First-principles data

Compound  Symmetry  System  Functional  Remark  Result
ordered ZnTe₀.₅Se₀.₅  I-42d  -  PBEsol  -  ΔHf -0.52 eV per atom
CsAg2IBrCl  Amm2  1 + 1 superlattice  r2SCAN  -  ΔHf -1.05 eV per atom
Fe1 Mn1 V4 W2  Pmm2  -  SevenNet-0 (machine-learned potential)  -  Hill shear modulus 23.40 GPa; isotropic Young's modulus in the Voigt–Reuss–Hill (VRH) scheme 67.79 GPa; maximum phonon frequency at Γ (simulation cell) 246.5 cm-1; polycrystalline Poisson's ratio ν (Hill average) 0.449; aggregate compressional wave velocity VP 4.855 km/s; vt (polycrystal) 1.480 km/s
Ca2 O6 Si1 Zr1  P4/mmm  SL with (m, n) = (2, 2)  HSE06  -  computed Eg 5.22 eV
Al1 Hf1 N1 Zr2  Cmcm  -  r2SCAN+SOC  doubtful: it includes the strain energy of another functional's geometry  ΔHf -1.08 eV per atom
BiSbTe2Se2  C2/m  2 + 2 superlattice  MVS  -  electron effective mass 0.25 m_0
Gd1 Pd2 Ru2 Y1  Pmma  SL with (m, n) = (2, 2)  PET-OMat-S (machine-learned potential)  -  volume per atom 18.5 Å^3/atom
Ba1 Ge1 Si1  P2/c  SL with (m, n) = (2, 2)  r2SCAN  -  average distance d_avg from Si to the 3 nearest atoms 2.488 angstrom; average distance d_avg from Ge to the 3 nearest atoms 2.574 angstrom
germanium phosphide  -  two-dimensional (2D) nanosheet, untwisted bilayer, P over a subsurface P site of the other layer  HSE06+D3  -  computed Eg 1.52 eV
AgAuCu4  Amm2  1 + 1 superlattice  PBEsol  -  ΔHf 0.02 eV per atom
Au1 Ni1 Pd1 Sn2  P3m1  -  PET-OMat-S (machine-learned potential)  -  volume per atom 18.9 Å^3/atom
Au2 Hf1 Hg1 Li2  Cm  -  HISS  -  volume per atom 17.9 Å^3/atom
Si4 Ta1 Ti1  F222  SL with (m, n) = (1, 1)  r2SCAN+D3(BJ)+SOC  -  density of states within about 0.4 eV of the Fermi energy 0.260 states/eV per atom
Bi1 Na1 Sr1 Zn1  F-43m  -  PBEsol  doubtful: the gap is so narrow that the bands may be inverted  electron effective mass 0.20 m_0
Au4 Cu1 Ti1  C2/m  SL with (m, n) = (2, 2)  SevenNet-l3i5 (machine-learned potential)  -  ΔHf -0.23 eV per atom
Ge2 La1 Pd1  Cmcm  -  mBEEF  -  density of states within about 0.4 eV of the Fermi energy 0.403 states/eV per atom
Fe1 Li2 Nb2 Pb2 Ru1  P-4m2  SL with (m, n) = (1, 1)  PBEsol  -  volume per atom 15.4 Å^3/atom
NaLiTiCrSe4  P2/m  1 + 1 superlattice  r2SCAN  -  density of states within about 0.4 eV of the Fermi energy 0.331 states/eV per atom; spin polarization near EF 98.09 %; largest atomic spin magnetic moment 3.261 μB
Fe1 Hf2 Ir1  Fm-3m  -  SCAN+rVV10  -  magnetic moment per atom 0.27 μB/atom
C3 Mo2 Nb2  R-3m  SL with (m, n) = (2, 2)  PET-OMAD-S (machine-learned potential)  -  ΔHf -0.23 eV per atom
Sr4CaCdN2Bi2  P4/mmm  1 + 1 superlattice  r2SCAN  -  ΔHf -0.95 eV per atom
W2IrRh  Pmma  2 + 2 superlattice  r2SCAN  -  volume per atom 14.8 Å^3/atom
HfTiFe3As2  R3m  1 + 1 superlattice  LDA  -  computed Eg 0.60 eV
ordered Hf₀.₅Ti₀.₅Nb₂  C2/m  SL with (m, n) = (2, 2)  BLYP  -  computed Eg 0.00 eV